rev-vdW-DF2 gives Rh(acac)(CO)2 adsorbed on Rh(111) (acac: acetylacetonate) a Rh-C bond length within the adsorbate of 2.03 Å.